Relaxed structures from a DFT study of interstitial H near the interface of nitrided SiO2 on Si0.75Ge0.25(110) strained to Si

They can include metastable forms and reference structures, such as a clean host or a free molecule. Learned potentials proposed many of the starting structures, and made any amorphous part.

A periodic cell (Ge24H5N8O68Si131, net moment 1 μB), relaxed in r2SCAN:
236
Lattice="10.8886 0 0 0 11.5491 0 -0.7137 -0.4219 31.6983" pbc="T T T"
Si 1.344 7.766 0.509
Si 2.517 5.633 0.673
Si 7.759 1.765 0.861
Si 7.955 5.503 0.919
Si 6.682 7.482 0.896
Si 2.808 9.534 0.874
Si 6.543 11.335 0.919
Si 7.954 9.444 1.012
Si 1.234 11.34 0.981
Si 2.335 1.877 1.073
Si 6.509 3.688 1.139
Si 1.064 3.848 1.092
Ge 10.789 7.598 2.606
Si 9.31 1.772 2.712
Si 3.774 5.713 2.735
Si 9.31 5.688 2.822
Si 3.779 1.736 2.93
Si 10.589 3.748 2.942
Ge 5.301 7.527 2.856
Si 3.952 9.491 2.888
Si 9.338 9.503 2.889
Si 5.221 11.42 2.87
Si 10.711 11.407 2.881
Ge 5.095 3.734 2.993
Si 7.943 1.798 4.677
Si 2.49 5.666 4.716
Si 1.126 7.56 4.717
Si 1.137 3.748 4.797
Si 6.617 3.743 4.828
Si 7.978 5.673 4.78
Si 6.597 7.544 4.849
Ge 2.513 9.486 4.795
Ge 7.964 9.494 4.839
Si 1.087 11.399 4.848
Si 6.582 11.45 4.783
Ge 2.461 1.776 4.883
Ge 9.276 1.779 6.685
Si 3.879 5.649 6.656
Si 9.317 5.686 6.711
Si 10.677 7.59 6.688
Ge 3.904 1.805 6.83
Si 5.278 3.754 6.754
Ge 10.694 3.75 6.762
Si 5.228 7.573 6.753
Si 3.892 9.499 6.76
Si 9.309 9.486 6.805
Si 5.274 11.401 6.755
Si 10.654 11.387 6.763
Ge 2.518 5.655 8.638
Si 1.135 7.601 8.639
Si 7.939 1.79 8.679
Si 1.152 3.704 8.726
Si 6.592 3.709 8.685
Ge 7.951 5.664 8.67
Si 6.562 7.6 8.701
Si 2.534 9.48 8.685
Si 7.957 9.494 8.73
Ge 1.145 11.421 8.711
Si 6.606 11.412 8.7
Si 2.516 1.816 8.769
Si 9.3 1.787 10.614
Si -0.193 3.679 10.644
Ge 5.227 3.729 10.64
Si 3.877 5.685 10.598
Si -0.175 7.625 10.616
Si 5.23 7.587 10.637
Si 3.84 9.466 10.644
Si -0.226 -0.127 10.67
Ge 5.221 -0.137 10.673
Si 3.832 1.8 10.703
Ge 9.362 5.659 10.655
Si 9.316 9.504 10.656
Si 7.939 1.787 12.54
Ge 2.483 5.665 12.531
Si 1.163 -0.134 12.577
Si 1.14 3.684 12.575
Si 6.591 3.687 12.588
Ge 7.933 5.658 12.634
Si 1.117 7.625 12.586
Si 6.546 7.593 12.584
Si 2.523 9.507 12.593
Ge 7.961 9.503 12.641
Si 6.579 -0.103 12.657
Si 2.52 1.777 12.656
Ge -0.179 -0.158 14.549
Ge 9.279 1.794 14.508
Si -0.243 3.739 14.464
Si 5.228 3.661 14.486
Ge 3.923 5.648 14.495
Si -0.223 7.59 14.536
Si 5.253 7.637 14.531
Si 3.893 9.549 14.523
Si 5.285 -0.125 14.645
Si 3.859 1.757 14.62
Si 9.332 5.663 14.569
Si 9.309 9.485 14.626
Si 1.099 3.721 16.352
Si 6.53 3.687 16.404
Si 2.491 5.591 16.377
Ge 1.266 7.613 16.411
Si 6.658 7.658 16.421
Si 2.417 1.81 16.515
Ge 7.925 1.782 16.537
Ge 7.904 5.637 16.505
Si 2.579 9.587 16.461
Si 1.1 -0.139 16.561
Si 8.069 9.511 16.637
Si 6.581 -0.205 16.673
Si 3.915 5.639 18.188
Si 5.216 7.562 18.219
Si 5.207 3.716 18.307
Si -0.164 3.774 18.299
Si 9.426 5.699 18.321
Si 3.739 1.784 18.449
Si -0.02 7.506 18.376
Si -0.254 -0.075 18.538
Si 9.34 1.869 18.451
Si 3.797 9.38 18.465
Si 5.071 -0.107 18.558
Si 9.47 9.382 18.609
O 0.96 3.977 19.509
O 6.33 4.007 19.519
H 8.481 1.932 19.668
O 3.189 5.849 19.653
O 5.966 7.448 19.679
O 2.736 8.906 19.654
O 0.726 0.214 19.829
O 9.047 5.934 19.936
N 0.643 7.093 19.985
O 8.616 9.041 19.986
O 5.628 0.407 20.08
N 3.157 1.419 20.113
Si 1.659 1.045 20.848
Si 1.845 8.072 20.751
Si 4.616 1.29 21.047
Si 10.276 6.34 20.96
Si 1.048 3.912 21.134
Si 6 4.042 21.116
Si 3.44 5.684 21.248
O 4.959 2.844 21.337
Si 5.916 7.137 21.261
O 0.885 2.338 21.483
N 5.186 5.55 21.536
Si 8.54 8.463 21.509
O 1.103 9.243 21.603
O 2.512 4.418 21.66
N -0.225 4.878 21.806
O 7.42 7.324 21.75
O 7.34 3.574 21.917
N 2.815 7.164 21.911
O 9.834 7.573 21.928
O 2.006 0.119 22.113
O 5.133 8.304 22.079
O 8.296 9.765 22.411
O 4.668 0.648 22.522
O 8.239 0.91 22.544
Si 1.709 10.224 22.73
Si 7.805 2.433 23.002
Si 3.804 8.13 22.989
O 3.08 9.547 23.266
Si 10.013 4.502 23.373
Si 8.043 11.034 23.354
O 9.18 3.1 23.576
Si 5.508 0.763 23.903
O 6.471 2.115 23.936
O 8.991 5.659 23.856
O 0.661 10.42 23.909
O 6.534 11.052 23.957
O 0.485 4.471 24.266
O 4.235 7.566 24.45
O 9.055 10.873 24.595
O 6.754 6.848 24.719
O 4.41 0.682 25.101
Si -0.336 10.628 25.131
Si 8.165 6.168 25.158
Si 5.336 6.979 25.489
Si 0.929 5.19 25.636
O 0.795 6.826 25.596
O 4.829 5.519 25.907
O 9.051 7.314 25.873
O 0.059 0.411 25.967
O 2.396 4.643 26.053
H 7.885 5.046 26.064
O -0.2 9.313 26.076
Si -0.361 7.725 26.356
Si 4.136 -0.072 26.509
O 4.956 10.107 26.499
H 7.647 2.684 26.58
O -0.238 4.763 26.679
Si 3.834 4.685 26.834
O 5.554 7.735 26.919
O 2.607 11.071 26.919
O 4.641 3.288 27.046
Si -0.43 0.805 27.457
O 8.972 0.162 27.601
Si 5.62 9.18 27.633
O 4.736 0.807 27.716
O -0.436 2.386 27.704
O 7.142 9.685 27.845
O -0.258 7.441 27.947
Si -0.181 3.937 28.051
Si 4.843 2.291 28.311
O 3.588 5.324 28.308
Si 1.896 10.737 28.353
O 0.613 0.146 28.516
O 1.494 9.191 28.605
Si 8.205 10.66 28.561
O 1.275 4.171 28.688
O 9.615 4.543 29.077
O 4.81 9.223 29.067
O 6.194 2.283 29.201
Si 0.705 7.877 29.165
O 9.344 9.723 29.219
O 3.628 2.691 29.282
Si 2.329 5.219 29.335
O 1.78 6.72 29.461
O 2.964 11.055 29.546
O 7.441 -0.016 29.686
O 8.602 2.384 29.973
Si 7.262 1.52 30.184
Si 4.003 10.011 30.253
Si 9.135 3.831 30.446
H 2.695 0.969 30.727
N -0.102 8.024 30.695
Si 3.424 3.09 30.835
Si 9.673 9.338 30.75
N 2.647 4.641 30.919
O 8.084 4.792 31.21
O 3.127 9.066 31.249
O 4.979 10.892 31.188
N 2.611 1.725 31.4
O -0.505 3.493 31.389
H 5.068 7.099 31.406
O 8.283 8.928 31.44
O 4.873 3.332 31.489
O -0.572 10.658 31.453

A periodic cell (Ge24H5N8O68Si131, charge +1), relaxed in r2SCAN:
236
Lattice="10.8886 0 0 0 11.5491 0 -0.7137 -0.4219 31.6983" pbc="T T T"
Si 1.346 7.771 0.516
Si 2.524 5.641 0.675
Si 7.769 1.773 0.856
Si 7.969 5.518 0.921
Si 6.695 7.494 0.891
Si 2.814 9.539 0.878
Si 6.549 11.347 0.922
Si 7.964 9.46 1.005
Si 1.249 11.351 0.982
Si 2.35 1.886 1.083
Si 6.522 3.702 1.133
Si 1.076 3.854 1.096
Ge 10.795 7.607 2.611
Si 9.321 1.781 2.712
Si 3.788 5.724 2.732
Si 9.319 5.696 2.826
Si 3.791 1.748 2.938
Si 10.598 3.758 2.944
Ge 5.315 7.538 2.854
Si 3.962 9.498 2.889
Si 9.347 9.513 2.883
Si 5.226 11.431 2.87
Si 10.72 11.416 2.878
Ge 5.11 3.744 2.989
Si 7.951 1.808 4.676
Si 2.502 5.676 4.715
Si 1.138 7.57 4.719
Si 1.147 3.759 4.799
Si 6.627 3.754 4.829
Si 7.987 5.684 4.784
Si 6.607 7.555 4.85
Ge 2.522 9.497 4.798
Ge 7.973 9.504 4.837
Si 1.097 11.41 4.847
Si 6.591 11.459 4.783
Ge 2.47 1.787 4.888
Ge 9.286 1.79 6.685
Si 3.888 5.66 6.658
Si 9.327 5.697 6.715
Si 10.686 7.601 6.689
Ge 3.913 1.816 6.834
Si 5.286 3.765 6.755
Ge 10.702 3.762 6.764
Si 5.237 7.584 6.755
Si 3.901 9.511 6.763
Si 9.318 9.497 6.805
Si 5.282 11.412 6.757
Si 10.662 11.398 6.763
Ge 2.525 5.667 8.64
Si 1.143 7.613 8.641
Ge 1.152 -0.117 8.713
Si 7.946 1.802 8.68
Si 1.16 3.716 8.729
Si 6.601 3.721 8.686
Ge 7.958 5.676 8.672
Si 6.57 7.612 8.704
Si 2.542 9.492 8.687
Si 7.964 9.505 8.731
Si 6.615 11.424 8.701
Si 2.523 1.828 8.772
Si 9.306 1.8 10.617
Si -0.186 3.692 10.646
Ge 5.233 3.741 10.641
Si 3.885 5.698 10.601
Si -0.169 7.637 10.617
Si 5.237 7.6 10.642
Si 3.848 9.479 10.646
Si -0.221 -0.115 10.672
Ge 5.228 -0.125 10.674
Si 3.839 1.812 10.705
Ge 9.369 5.672 10.657
Si 9.322 9.516 10.661
Si 7.943 1.801 12.543
Ge 2.488 5.679 12.533
Si 1.169 -0.122 12.578
Si 1.147 3.697 12.578
Si 6.596 3.701 12.591
Ge 7.938 5.671 12.636
Si 1.123 7.638 12.587
Si 6.552 7.606 12.59
Si 2.529 9.519 12.595
Ge 7.966 9.517 12.648
Si 6.584 -0.09 12.66
Si 2.525 1.789 12.657
Ge 9.286 1.809 14.51
Si 5.229 3.676 14.489
Si -0.235 3.753 14.468
Ge 3.925 5.664 14.502
Si -0.221 7.604 14.535
Si 5.259 7.65 14.539
Si 3.897 9.56 14.527
Ge -0.175 -0.145 14.551
Si 5.287 -0.113 14.647
Si 3.863 1.771 14.621
Si 9.339 5.675 14.569
Si 9.313 9.499 14.637
Si 1.103 3.74 16.359
Si 6.533 3.697 16.406
Si 2.495 5.611 16.388
Ge 1.26 7.63 16.416
Si 6.665 7.667 16.432
Si 2.422 1.828 16.516
Ge 7.929 1.793 16.538
Ge 7.906 5.644 16.502
Si 2.58 9.6 16.464
Si 1.108 -0.122 16.561
Si 6.585 -0.192 16.675
Si 8.072 9.523 16.654
Si 3.921 5.66 18.198
Si 5.229 7.579 18.233
Si 5.212 3.736 18.31
Si -0.16 3.783 18.306
Si 9.412 5.702 18.327
Si 3.751 1.802 18.444
Si -0.041 7.512 18.373
Si -0.241 -0.059 18.535
Si 9.343 1.879 18.452
Si 3.804 9.392 18.462
Si 5.08 -0.091 18.559
Si 9.474 9.407 18.63
O 0.967 3.967 19.521
O 6.325 4.025 19.539
H 8.49 1.938 19.676
O 3.195 5.862 19.67
O 5.966 7.49 19.711
O 2.75 8.895 19.656
O 0.736 0.229 19.835
O 9.026 5.948 19.949
N 0.636 7.077 19.977
O 5.642 0.428 20.09
N 3.17 1.448 20.12
O 8.641 9.117 20.052
Si 1.843 8.054 20.724
Si 1.675 1.06 20.842
Si 4.627 1.315 21.044
Si 10.277 6.327 20.952
Si 1.059 3.909 21.142
Si 5.996 4.072 21.129
Si 3.439 5.693 21.261
Si 5.897 7.188 21.289
O 4.974 2.859 21.381
O 0.9 2.337 21.511
Si 8.578 8.472 21.535
N 5.19 5.582 21.563
O 1.079 9.24 21.551
O 2.518 4.422 21.676
N -0.227 4.869 21.808
O 7.393 7.418 21.806
O 7.342 3.597 21.937
N 2.787 7.164 21.924
O 9.841 7.547 21.946
O 2.035 0.112 22.101
O 5.082 8.343 22.109
O 4.689 0.648 22.521
O 8.447 9.757 22.539
O 8.272 0.92 22.578
Si 1.664 10.222 22.67
Si 7.807 2.467 23.014
Si 3.751 8.13 23.014
O 2.962 9.517 23.334
Si 7.999 11.053 23.313
Si 10.018 4.506 23.373
O 9.186 3.097 23.597
O 0.475 10.48 23.744
Si 5.488 0.788 23.909
O 8.982 5.649 23.861
O 6.491 2.109 23.959
O 6.54 11.066 23.987
O 0.488 4.461 24.265
O 4.214 7.571 24.468
O 6.754 6.875 24.724
O 8.984 10.905 24.763
O 4.405 0.686 25.108
Si -0.214 10.62 25.144
Si 8.174 6.207 25.153
Si 5.329 6.979 25.491
Si 0.95 5.166 25.634
O 0.827 6.807 25.596
H 8.542 11.196 25.594
O 9.084 7.387 25.797
O 0.097 0.431 25.933
O 4.841 5.512 25.901
O 2.415 4.615 26.036
O -0.097 9.304 26.033
H 7.918 5.129 26.114
Si -0.327 7.706 26.339
Si 4.135 -0.073 26.521
O 4.976 10.118 26.493
O -0.221 4.755 26.68
Si 3.848 4.674 26.829
O 5.546 7.736 26.921
O 2.603 11.053 26.912
O 4.656 3.279 27.039
Si -0.416 0.804 27.442
O 8.985 0.079 27.455
Si 5.62 9.179 27.634
O 4.729 0.807 27.723
O -0.48 2.375 27.679
O 7.157 9.68 27.812
O -0.284 7.464 27.929
Si -0.175 3.928 28.053
Si 4.847 2.296 28.317
O 3.583 5.316 28.296
Si 1.903 10.716 28.359
O 0.607 0.129 28.489
Si 8.218 10.647 28.542
O 1.49 9.175 28.591
O 1.293 4.116 28.671
O 9.637 4.55 29.077
O 4.822 9.237 29.063
O 6.208 2.292 29.183
Si 0.689 7.865 29.163
O 9.374 9.748 29.203
O 3.634 2.695 29.284
Si 2.325 5.192 29.326
O 1.74 6.683 29.414
O 2.965 11.048 29.54
O 7.482 0.027 29.617
O 8.613 2.406 29.958
Si 7.275 1.542 30.182
Si 4.012 10.014 30.262
Si 9.153 3.846 30.454
H 2.717 0.971 30.74
N -0.105 8.028 30.688
Si 9.688 9.356 30.748
Si 3.436 3.097 30.842
N 2.646 4.641 30.912
O 8.105 4.81 31.21
O 3.134 9.067 31.245
O 4.996 10.903 31.175
N 2.629 1.73 31.408
O -0.485 3.489 31.384
H 5.084 7.107 31.398
O 8.279 8.976 31.412
O -0.543 10.674 31.433
O 4.89 3.349 31.476

A periodic cell (Ge24H5N8O68Si131, charge +1), relaxed in r2SCAN:
236
Lattice="10.8886 0 0 0 11.5491 0 -0.7137 -0.4219 31.6983" pbc="T T T"
Si 1.355 7.761 0.546
Si 2.506 5.626 0.69
Si 7.771 1.746 0.849
Si 7.98 5.474 0.926
Si 6.71 7.459 0.892
Si 2.829 9.526 0.889
Si 7.965 9.434 1.026
Si 1.268 11.344 1.008
Si 6.557 11.325 0.958
Si 2.371 1.873 1.093
Si 6.519 3.675 1.142
Si 1.07 3.821 1.093
Ge 10.802 7.593 2.626
Si 9.328 1.767 2.71
Si 3.782 5.701 2.741
Si 9.328 5.679 2.828
Si 10.605 3.741 2.948
Ge 5.319 7.511 2.851
Si 3.975 9.478 2.896
Si 9.357 9.499 2.894
Si 5.232 11.415 2.895
Si 10.729 11.404 2.893
Si 3.8 1.731 2.951
Ge 5.112 3.724 3
Si 7.957 1.795 4.676
Si 2.506 5.66 4.726
Si 1.145 7.556 4.731
Si 1.151 3.744 4.804
Si 6.634 3.741 4.834
Si 7.994 5.67 4.785
Si 6.61 7.538 4.849
Ge 2.528 9.482 4.802
Ge 7.977 9.488 4.843
Si 6.6 11.445 4.798
Ge 2.474 1.773 4.896
Si 1.104 11.396 4.859
Ge 9.291 1.779 6.686
Si 3.893 5.648 6.663
Si 9.33 5.686 6.717
Si 10.69 7.589 6.696
Ge 3.919 1.805 6.839
Si 5.292 3.754 6.759
Ge 10.706 3.751 6.768
Si 5.241 7.572 6.754
Si 3.907 9.499 6.766
Si 9.322 9.484 6.809
Si 5.286 11.401 6.765
Si 10.665 11.386 6.77
Ge 2.529 5.657 8.642
Si 1.148 7.603 8.645
Si 7.949 1.793 8.68
Si 1.163 3.708 8.73
Si 6.605 3.712 8.689
Ge 7.962 5.667 8.674
Si 6.574 7.603 8.703
Si 2.545 9.483 8.687
Si 7.967 9.496 8.732
Ge 1.156 11.424 8.717
Si 6.618 11.415 8.707
Si 2.526 1.819 8.775
Si 9.31 1.794 10.615
Si -0.184 3.686 10.646
Ge 5.235 3.735 10.641
Si 3.887 5.691 10.601
Si -0.166 7.631 10.618
Si 5.238 7.594 10.637
Si 3.85 9.473 10.645
Si -0.218 -0.121 10.673
Ge 5.229 -0.131 10.676
Si 3.842 1.806 10.707
Ge 9.372 5.665 10.658
Si 9.326 9.51 10.658
Si 7.947 1.796 12.539
Ge 2.489 5.675 12.53
Si 1.171 -0.124 12.579
Si 1.148 3.694 12.577
Si 6.6 3.696 12.588
Ge 7.939 5.668 12.635
Si 1.125 7.634 12.587
Si 6.554 7.603 12.582
Si 2.529 9.517 12.59
Ge 7.967 9.513 12.64
Si 6.587 -0.093 12.658
Si 2.526 1.786 12.657
Ge -0.174 -0.146 14.55
Ge 9.287 1.807 14.507
Si 5.231 3.674 14.483
Si -0.237 3.751 14.464
Ge 3.928 5.661 14.493
Si -0.22 7.603 14.533
Si 5.257 7.649 14.526
Si 3.899 9.562 14.518
Si 5.289 -0.111 14.643
Si 3.864 1.771 14.62
Si 9.338 5.675 14.569
Si 9.315 9.499 14.624
Si 1.101 3.738 16.355
Si 6.532 3.7 16.4
Si 2.493 5.607 16.373
Ge 1.27 7.63 16.405
Si 6.665 7.672 16.412
Si 2.417 1.826 16.512
Ge 7.929 1.798 16.533
Ge 7.904 5.651 16.5
Si 2.584 9.603 16.454
Si 1.105 -0.124 16.563
Si 8.07 9.528 16.632
Si 6.584 -0.186 16.67
Si 3.918 5.658 18.18
Si 5.226 7.576 18.208
Si 5.203 3.731 18.3
Si -0.167 3.796 18.299
Si 9.42 5.718 18.318
Si 3.733 1.799 18.448
Si 9.34 1.888 18.449
Si -0.026 7.525 18.363
Si -0.251 -0.054 18.537
Si 3.81 9.397 18.45
Si 5.074 -0.086 18.554
Si 9.471 9.406 18.6
O 0.946 4.011 19.52
O 6.324 4.024 19.517
O 3.192 5.868 19.648
O 2.748 8.919 19.639
H 8.482 1.948 19.666
O 5.981 7.462 19.67
O 0.716 0.241 19.841
O 9.046 5.956 19.938
N 0.642 7.112 19.975
O 8.614 9.071 19.982
O 5.626 0.431 20.082
N 3.147 1.441 20.121
Si 1.847 8.091 20.724
Si 1.646 1.077 20.855
Si 4.611 1.316 21.039
Si 10.277 6.371 20.953
Si 1.043 3.945 21.141
Si 5.994 4.067 21.109
Si 3.44 5.708 21.24
Si 5.924 7.16 21.249
O 4.961 2.864 21.35
O 0.876 2.373 21.494
N 5.187 5.577 21.538
Si 8.545 8.495 21.499
O 1.11 9.271 21.57
O 2.507 4.45 21.668
N -0.227 4.919 21.825
O 7.421 7.36 21.761
O 7.337 3.615 21.92
N 2.812 7.191 21.9
O 9.837 7.604 21.925
O 1.966 0.16 22.142
O 5.139 8.331 22.068
O 8.32 9.8 22.412
O 4.659 0.667 22.517
O 8.26 0.96 22.558
Si 1.704 10.24 22.706
Si 7.801 2.48 23.004
Si 3.799 8.165 22.954
O 3.085 9.583 23.243
Si 8.055 11.074 23.34
Si 10.018 4.553 23.387
O 9.15 3.175 23.608
Si 5.513 0.789 23.879
O 6.468 2.143 23.936
O 9.058 5.748 23.936
O 0.653 10.349 23.902
O 6.546 11.082 23.947
O 0.488 4.485 24.287
O 4.226 7.616 24.437
O 9.053 10.909 24.605
O 6.757 6.884 24.716
O 4.42 0.688 25.089
Si -0.331 10.639 25.106
Si 8.161 6.212 25.194
Si 5.321 6.995 25.439
Si 0.903 5.23 25.645
O 0.719 6.866 25.592
O 0.119 0.426 25.915
O 4.819 5.556 25.901
O 8.954 7.404 25.996
O 2.38 4.725 26.07
H 7.867 5.091 26.092
O -0.255 9.356 26.115
Si -0.394 7.764 26.39
Si 4.161 -0.037 26.5
O 5.14 10.228 26.555
O -0.252 4.807 26.706
Si 3.819 4.735 26.839
O 5.563 7.763 26.89
O 2.676 10.953 26.889
O 4.622 3.337 27.037
H 7.841 8.853 27.288
Si -0.34 0.83 27.404
O 9.051 0.168 27.563
Si 5.58 9.165 27.639
O 4.658 0.871 27.718
O -0.387 2.399 27.663
O 7.314 9.518 27.787
O -0.289 7.48 27.98
Si -0.161 3.948 28.056
Si 4.811 2.35 28.307
O 3.598 5.37 28.319
Si 1.944 10.704 28.335
O 0.689 0.157 28.462
O 1.505 9.179 28.615
Si 8.328 10.731 28.583
O 1.297 4.18 28.681
O 9.626 4.497 29.096
O 4.916 9.249 29.1
O 6.178 2.312 29.173
Si 0.702 7.879 29.196
O 9.397 9.763 29.25
O 3.611 2.748 29.287
Si 2.342 5.224 29.351
O 7.325 -0.026 29.524
O 1.767 6.717 29.465
O 3.016 11.032 29.517
O 8.597 2.316 29.93
Si 7.217 1.514 30.154
Si 4.03 10.02 30.289
Si 9.146 3.753 30.45
H 2.704 0.985 30.721
N -0.099 8.028 30.721
Si 9.7 9.347 30.802
Si 3.432 3.109 30.855
N 2.65 4.653 30.934
O 8.099 4.715 31.215
O 3.148 9.056 31.244
O 5.003 10.9 31.208
N 2.635 1.728 31.407
O -0.498 3.381 31.382
H 5.108 7.086 31.391
O 8.267 8.977 31.414
O 4.891 3.343 31.483
O -0.547 10.675 31.472

A periodic cell (Ge24H5N8O68Si131, charge +1), relaxed in r2SCAN:
236
Lattice="10.8886 0 0 0 11.5491 0 -0.7137 -0.4219 31.6983" pbc="T T T"
Si 1.357 7.775 0.523
Si 2.523 5.644 0.688
Si 7.776 1.778 0.863
Si 7.976 5.517 0.927
Si 6.701 7.494 0.897
Si 2.835 9.542 0.865
Si 6.558 11.351 0.924
Si 7.967 9.46 1.015
Si 1.262 11.35 0.989
Si 2.356 1.888 1.09
Si 6.527 3.704 1.144
Si 1.076 3.853 1.102
Ge 10.803 7.612 2.617
Si 9.327 1.782 2.716
Si 3.789 5.724 2.742
Si 9.326 5.701 2.83
Si 3.795 1.748 2.945
Ge 5.318 7.536 2.857
Si 3.969 9.499 2.884
Si 9.353 9.516 2.89
Si 5.231 11.432 2.871
Si 10.729 11.417 2.884
Ge 5.11 3.744 2.996
Si 10.601 3.76 2.95
Si 7.955 1.808 4.679
Si 2.503 5.677 4.722
Si 1.141 7.572 4.725
Si 1.149 3.76 4.804
Si 6.631 3.755 4.832
Si 7.99 5.685 4.786
Ge 2.527 9.498 4.794
Ge 7.976 9.505 4.841
Si 6.594 11.46 4.784
Ge 2.472 1.788 4.893
Si 6.61 7.556 4.852
Si 1.101 11.41 4.853
Ge 9.287 1.79 6.688
Si 3.89 5.66 6.662
Si 9.328 5.698 6.717
Si 10.687 7.602 6.693
Ge 3.915 1.816 6.837
Si 5.288 3.765 6.757
Ge 10.703 3.762 6.767
Si 5.238 7.585 6.755
Si 3.903 9.511 6.762
Si 9.319 9.497 6.808
Si 5.283 11.412 6.757
Si 10.663 11.398 6.767
Ge 2.525 5.666 8.641
Si 1.143 7.612 8.643
Si 7.946 1.801 8.681
Si 1.159 3.716 8.73
Si 6.601 3.721 8.688
Ge 7.958 5.676 8.673
Si 6.57 7.612 8.705
Si 2.541 9.491 8.685
Si 7.964 9.505 8.733
Ge 1.152 11.432 8.716
Si 6.614 11.423 8.701
Si 2.523 1.827 8.773
Si 9.305 1.798 10.618
Si -0.188 3.69 10.646
Ge 5.231 3.74 10.642
Si 3.883 5.697 10.601
Si -0.17 7.636 10.619
Si 5.234 7.599 10.64
Si 3.845 9.478 10.645
Si -0.222 -0.116 10.674
Ge 5.225 -0.126 10.672
Si 3.837 1.811 10.706
Ge 9.367 5.67 10.658
Si 9.321 9.515 10.661
Si 7.94 1.798 12.542
Ge 2.485 5.677 12.531
Si 1.166 -0.123 12.581
Si 1.143 3.696 12.578
Si 6.593 3.699 12.591
Ge 7.934 5.67 12.636
Si 1.12 7.636 12.589
Si 6.549 7.604 12.587
Si 2.525 9.518 12.593
Ge 7.962 9.514 12.645
Si 6.581 -0.092 12.657
Si 2.521 1.788 12.657
Ge 9.28 1.806 14.509
Si 5.227 3.674 14.489
Si -0.243 3.75 14.466
Ge 3.921 5.661 14.498
Si -0.225 7.601 14.537
Si 5.254 7.647 14.534
Si 3.892 9.559 14.524
Ge -0.182 -0.147 14.552
Si 5.282 -0.114 14.642
Si 3.859 1.769 14.62
Si 9.332 5.674 14.571
Si 9.308 9.496 14.633
Si 1.094 3.735 16.357
Si 6.531 3.697 16.406
Si 2.485 5.605 16.379
Ge 1.256 7.626 16.418
Si 6.656 7.666 16.427
Si 2.41 1.822 16.51
Ge 7.926 1.791 16.539
Ge 7.902 5.646 16.508
Si 2.572 9.598 16.459
Si 1.097 -0.128 16.565
Si 8.065 9.52 16.646
Si 6.582 -0.194 16.665
Si 3.905 5.65 18.189
Si 5.209 7.571 18.217
Si 5.198 3.727 18.302
Si -0.17 3.784 18.303
Si 9.414 5.707 18.33
Si 3.74 1.792 18.434
Si -0.038 7.517 18.38
Si -0.249 -0.064 18.544
Si 5.073 -0.1 18.541
Si 9.338 1.877 18.455
Si 3.792 9.39 18.457
Si 9.462 9.401 18.622
O 0.951 3.978 19.523
O 6.305 3.997 19.542
H 8.487 1.939 19.68
O 3.176 5.857 19.658
O 5.943 7.468 19.694
O 2.738 8.913 19.659
O 0.724 0.219 19.851
O 9.034 5.949 19.952
N 0.628 7.102 19.995
O 8.614 9.092 20.027
O 5.638 0.417 20.075
N 3.162 1.435 20.117
Si 1.836 8.081 20.739
Si 1.667 1.056 20.85
Si 4.625 1.298 21.023
Si 10.268 6.349 20.968
Si 1.04 3.915 21.142
Si 5.971 4.056 21.127
Si 3.418 5.692 21.249
Si 5.889 7.148 21.267
O 4.96 2.836 21.401
O 0.888 2.34 21.505
Si 8.518 8.452 21.512
N 5.164 5.56 21.552
O 1.098 9.258 21.594
O 2.501 4.423 21.675
N -0.234 4.884 21.82
O 7.395 7.324 21.763
O 7.316 3.595 21.944
N 2.794 7.172 21.915
O 9.815 7.58 21.949
O 2.048 0.13 22.116
O 5.117 8.318 22.105
O 4.74 0.621 22.511
O 8.207 9.738 22.468
O 8.126 0.897 22.597
Si 1.703 10.237 22.715
Si 7.789 2.474 23.02
Si 3.773 8.127 22.993
O 3.052 9.546 23.297
Si 10.015 4.504 23.382
Si 8.105 11.026 23.373
O 9.186 3.079 23.572
Si 5.422 0.908 23.92
O 8.964 5.631 23.874
O 0.604 10.458 23.851
O 6.462 2.158 23.992
O 6.514 11.092 24.117
O 0.478 4.467 24.283
O 4.22 7.569 24.454
O 9.041 10.867 24.648
O 6.757 6.887 24.73
H 6.283 10.526 24.896
O 4.356 0.736 25.106
Si -0.304 10.638 25.14
Si 8.169 6.197 25.171
Si 5.327 6.988 25.487
Si 0.941 5.198 25.644
O 0.813 6.835 25.59
O 9.074 7.363 25.829
O 0.088 0.435 25.941
O 4.851 5.531 25.929
O 2.415 4.655 26.043
H 7.884 5.112 26.116
O -0.15 9.326 26.067
Si -0.338 7.735 26.352
O 5.152 10.231 26.394
Si 4.146 -0.053 26.526
O -0.222 4.789 26.695
Si 3.842 4.696 26.847
O 5.522 7.806 26.885
O 2.671 10.955 26.919
O 4.647 3.294 27.046
Si -0.404 0.827 27.439
O 9.008 0.158 27.571
Si 5.67 9.235 27.607
O 4.711 0.83 27.726
O -0.432 2.404 27.678
O 7.205 9.681 27.825
O -0.268 7.459 27.941
Si -0.163 3.948 28.061
Si 4.847 2.317 28.331
O 3.596 5.336 28.315
Si 1.911 10.716 28.366
O 0.658 0.166 28.47
O 1.49 9.185 28.623
Si 8.252 10.674 28.564
O 1.303 4.154 28.681
O 4.808 9.327 28.989
O 9.643 4.555 29.09
O 6.21 2.286 29.188
Si 0.691 7.87 29.178
O 9.389 9.745 29.223
O 3.635 2.716 29.295
Si 2.336 5.215 29.346
O 1.763 6.708 29.444
O 2.961 11.079 29.552
O 7.459 0.003 29.655
O 8.615 2.399 29.955
Si 7.279 1.532 30.187
Si 4.019 10.046 30.249
Si 9.155 3.837 30.457
H 2.703 0.992 30.735
N -0.104 8.023 30.704
Si 9.692 9.352 30.764
Si 3.442 3.109 30.857
N 2.656 4.654 30.93
O 8.106 4.798 31.217
O 3.157 9.077 31.228
O 5.013 10.909 31.171
N 2.639 1.739 31.419
O -0.486 3.478 31.392
H 5.093 7.11 31.401
O 8.283 8.968 31.426
O 4.9 3.356 31.483
O -0.541 10.67 31.454
